At the DFT-r2SCAN level, NaNd(SO4)2·H2O (P3121, No. 152) shows a me* of 0.59 m_0.
At the DFT-r2SCAN level, LaPdAl2 (Cmcm, No. 63) shows a principal component of the electric field gradient at the lanthanum site of 15.3 ×10²¹ V/m², an EFG asymmetry (La) of 0.83, a magnitude of the La quadrupole coupling constant of 76.3 MHz, a highest La NQR frequency of 15.1 MHz, a principal component of the electric field gradient at the palladium site of -3.18 ×10²¹ V/m² and an EFG asymmetry (Pd) of 1.
At the DFT-r2SCAN level, HfGaAl (Cmmm, No. 65) shows an atomic volume of 17.2 A^3/atom.
According to DFT-r2SCAN, HfTaAl2 (P4/mmm) has an average interband ε₂ between 800 and 2500 nm of 30.
According to DFT-r2SCAN, Y6P2NS3 (C2/m, No. 12) has a wavelength at the reflectance minimum of 570 nm and a reflectance at the dip of 8 %.
According to DFT-r2SCAN, Ca2Pd4GeSb3 (P-4m2, No. 115) has a magnitude of the Ge quadrupole coupling constant of 41.7 MHz and a highest Ge NQR frequency of 6.95 MHz.
According to DFT-r2SCAN, Ag2Cr2GeS6 (C2/m, No. 12) has a first-neighbor distance r(Ag–S) of 2.36 angstrom, a first-neighbor distance r(Cr–S) of 2.38 angstrom and a first-neighbor distance r(Ge–S) of 2.39 angstrom.
At the DFT-r2SCAN level, SrLa4Pd4 (I4/m, No. 87) shows a principal component of the electric field gradient at the strontium site of 7.65 ×10²¹ V/m², an EFG asymmetry (Sr) of 0.00, a magnitude of the Sr quadrupole coupling constant of 56.4 MHz, a highest Sr NQR frequency of 9.40 MHz, a principal component of the electric field gradient at the lanthanum site of 4.43 ×10²¹ V/m² and an EFG asymmetry (La) of 0.01.
At the DFT-r2SCAN level, Ba3Al2GeSi (Imm2, No. 44) shows a shear modulus of elasticity of 22.9 GPa, an E of 56.8 GPa, a Poisson's ratio of 0.24, a density of 4.22 g/cc, a bulk modulus under hydrostatic loading of 36.5 GPa and a universal anisotropic index of 0.74.
According to DFT-r2SCAN, Ba2Pd5Ag5 (Pmmm, No. 47) has an atomic volume of 20.8 A^3/atom.
According to r2SCAN+rVV10, C8H20AuF6N4P (C2/m, No. 12) has a formation energy per atom of -0.64 eV atom⁻¹.
According to r2SCAN+U, Co4B2S6O25 (P-1) has a mean atoms-in-molecules (AIM) charge on Co of 1.54 e, a mean atoms-in-molecules (AIM) charge on B of 2.47 e, a mean atoms-in-molecules (AIM) charge on S of 4.12 e and a mean atoms-in-molecules (AIM) charge on O of -1.43 e.
According to DFT-r2SCAN, NaCoNbS3 (P21/m) has an atomic volume of 18.4 A^3/atom.
According to DFT-r2SCAN, orthorhombic BiB3O6 has a Bi 6s orbital occupancy per atom of 1.9, an occupied Bi 6s band centre relative to the VBM of -8.23 eV, a Bi 6p orbital occupancy per atom of 1.2, an occupied Bi 6p band centre relative to the VBM of -3.78 eV, a B 2p orbital occupancy per atom of 1.1 and an occupied B 2p band centre relative to the VBM of -6.06 eV.
According to r2SCAN+rVV10, Li2Sr3Mg2Bi4 (P-3m1, No. 164) has a basal-plane hole effective mass of 0.47 m_0 and an effective mass of holes in the c direction of 0.34 m_0.
According to r2SCAN+rVV10, BiAl2Te4 (I4/m) has a mean atoms-in-molecules (AIM) charge on Bi of 0.65 e, a mean atoms-in-molecules (AIM) charge on Al of 1.98 e and a mean atoms-in-molecules (AIM) charge on Te of -1.15 e.
According to DFT-r2SCAN, Ti3Ru4Al (Pmmm, No. 47) has a first-neighbor distance r(Ti–Ru) of 2.59 angstrom and a first-neighbor distance r(Ru–Al) of 2.63 angstrom.
According to DFT-HSE06, Cs2NaRuF6 (Fm-3m, No. 225) has a calculated smallest valence-to-conduction band separation at the same k-point of 2.72 eV.
According to r2SCAN+rVV10, Cs3Ge2I4Br3 (Immm, No. 71) has a formation energy per atom of -1.19 eV atom⁻¹.
At the DFT-r2SCAN level, Sc5CuAu4 (P4/mmm, No. 123) shows a Sc 3d orbital occupancy per atom of 1.9, an occupied Sc 3d band centre relative to EF of -2.31 eV, a Cu 3d orbital occupancy per atom of 9.7, an occupied Cu 3d band centre relative to EF of -3.20 eV, an Au 5d orbital occupancy per atom of 9.6 and an occupied Au 5d band centre relative to EF of -5.25 eV.
According to DFT-r2SCAN, LaYGa (P4/nmm, No. 129) has a volume magnetization μ0M of 0.14 T and a DOS spin polarization at EF of 84 %.
At the DFT-r2SCAN level, BaPt2Ga (R-3m, No. 166) shows a ħω_p (intraband, unscreened) of 4.90 eV, a minimum unscreened plasma energy over polarizations of 2.26 eV, a lowest plasmon excitation energy of 10.49 eV, a negative of the ratio of the real to the imaginary part of the permittivity at 633 nm of 0.44, a percentage of solar radiation absorbed by an opaque slab of 41 % and a visible transmittance T_vis at a film thickness of 10 nm of 41 %.
According to DFT-r2SCAN, La3Mg5 (Im-3m, No. 229) has an atomic volume of 30.0 A^3/atom.
At the DFT-r2SCAN level, TlBiP2S7 (P21/c, No. 14) shows a distance to the convex hull of 0.0 meV per atom, an E_coh of 3.30 eV atom⁻¹, a density of 4.21 g/cc and a SOC-corrected formation energy of -0.363 eV atom⁻¹.
At the DFT-HSE06 level, AgNpO4 (P21/c, No. 14) shows a calculated E_gap of 1.98 eV.
At the DFT-r2SCAN level, Ta4Mo3 (C2/m, No. 12) shows a CIE L* of 79, a CIE a* of 0.00, a CIELAB b* (+ yellow, − blue) of 2 and a chroma (C*ab) of 2.
At the r2SCAN+rVV10 level, C10H12I2N2 (P-1, No. 2) shows a calculated smallest valence-to-conduction band separation at the same k-point of 2.63 eV and a calculated electronic band gap Eg with SOC included of 2.40 eV.
At the r2SCAN+rVV10 level, La6Sb3Te2Se (C2/m, No. 12) shows an occupied Sb 5p band centre relative to EF of -2.42 eV, a Te 5s orbital occupancy per atom of 1.6, an occupied Te 5s band centre relative to EF of -12.10 eV, a Te 5p orbital occupancy per atom of 4.4, an occupied Te 5p band centre relative to EF of -3.89 eV and a Se 4p orbital occupancy per atom of 4.6.
At the DFT-r2SCAN level, MoIrP (Pnma, No. 62) shows a CIE L* of 79, a CIE a* of -2, a CIELAB b* (+ yellow, − blue) of 4 and a chroma (C*ab) of 5.
At the DFT-r2SCAN level, Ti12CuGa3 (P4/mmm) shows a largest magnetic moment from the spin density integrated over an atomic sphere of 0.79 Bohr magnetons.
At the r2SCAN+U level, Sr4LaMn5O15 (C2/m) shows a net magnetization of 0.00 μB per atom.
According to DFT-r2SCAN, La2Pd3PtAs4 (P-4m2, No. 115) has a La 5d orbital occupancy per atom of 2.1, an occupied La 5d band centre relative to EF of -2.89 eV, a La 4f orbital occupancy per atom of 0.2, an occupied La 4f band centre relative to EF of -2.02 eV, a Pd 4d orbital occupancy per atom of 9.2 and an occupied Pd 4d band centre relative to EF of -3.75 eV.